Calculated properties

[GW (G0W0@PBE)] ClLi4P (R-3m), -4.5% biaxial strain in the (0001) plane, other dimensions held: computed E_gap = 1.78 eV
[PW91] AlIr2Mg (Fm-3m): computed E_gap = 0.00 eV